Computed values

SnGeSSe (R3m), +3% biaxial strain in the (0001) plane / HSE06 / calculated minimum vertical band gap 0.579 eV
BaCdAsH (P4/nmm) / HSE06 / calculated minimum vertical band gap 1.482 eV / reciprocal of the direction-averaged inverse hole effective mass 0.459 m₀ / GH 24.95 GPa / isotropic Young's modulus in the Voigt–Reuss–Hill (VRH) scheme 61.51 GPa / elastic stiffness constant C11 96.69 GPa / elastic stiffness constant C12 16.50 GPa
rock-salt ScN (Fm-3m), +1.5% uniaxial strain along [111] / HSEsol / calculated minimum vertical band gap 1.827 eV / elastic strain energy 3.365 meV atom⁻¹ / axial stress under uniaxial loading (tensile positive) 6.686 GPa; vs measured: unstrained ScN (rock-salt, Fm-3m): smallest direct gap 2.1 eV
AgBO2 (I-42d) / HSE06 / calculated minimum vertical band gap 3.333 eV
Ga3AlP2As2 (R3m), biaxial ε∥ = +1%, (11-20) plane / PBEsol / calculated minimum vertical band gap 0.928 eV
CsInF3 (Fm-3m) / HSE06 / calculated minimum vertical band gap 4.089 eV
MgZnTl2F6 (Fm-3m) / HSE06 / calculated minimum vertical band gap 5.160 eV
SbNO (I212121) / revM11 / calculated minimum vertical band gap 7.893 eV